DFT results

[r2SCAN+rVV10] N in place of O at the 180° domain wall on (100) in tetragonal BaTiO3, with a and b clamped to SrTiO3, charge -1, defect at (0.5, 0.5, 0) of the non-polar parent's cell, one defect per 65 Å² of wall: shortest bond distance around N at the energetically preferred domain-wall site = 1.79 angstrom, Bader charge on N at the lowest-energy domain-wall site = -1.52 e, d_min(N) in the preferred domain = 1.79 angstrom, Q_B(N), lower-energy domain = -1.52 e
[r2SCAN+rVV10] tetragonal PbTiO3 with N replacing O at the 180° domain wall on (100), with a and b clamped to SrTiO3, charge -1, defect at (0.5, 0.5, 0) of the non-polar parent's cell, one defect per 65 Å² of wall: shortest bond distance around N at the energetically preferred domain-wall site = 1.81 angstrom, Bader charge on N at the lowest-energy domain-wall site = -1.48 e, d_min(N) in the preferred domain = 1.78 angstrom, Q_B(N), lower-energy domain = -1.46 e
[r2SCAN+rVV10] N substituting for O at the 180° domain wall on (100) in ferroelectric orthorhombic (Pca2_1) Hf0.5Zr0.5O2, with the tetragonal pattern reversed and the polar layers in register, cations ordered in planes that alternate along c, charge -1, defect at (0.25, 0.75, 0.25) of the non-polar parent's cell, 3-fold O site, one defect per 51 Å² of wall: shortest bond distance around N at the energetically preferred domain-wall site = 2.01 angstrom, Bader charge on N at the lowest-energy domain-wall site = -1.70 e, d_min(N) in the preferred domain = 2.01 angstrom, Q_B(N), lower-energy domain = -1.69 e
[r2SCAN+rVV10] N substituting for O at the 180° domain wall on (100) in ferroelectric orthorhombic (Pca2_1) HfO2, with the tetragonal pattern reversed and the polar layers in register, charge -1, defect at (0.25, 0.25, 0.25) of the non-polar parent's cell, 4-fold O site, one defect per 51 Å² of wall: shortest bond distance around N at the energetically preferred domain-wall site = 2.07 angstrom, Bader charge on N at the lowest-energy domain-wall site = -1.73 e, d_min(N) in the preferred domain = 2.07 angstrom, Q_B(N), lower-energy domain = -1.73 e